{"compound": "Ba3Si2O7", "space_group": "C2, #5", "method": "DFT-HSE06", "calculated band-gap energy [eV]": 6.15}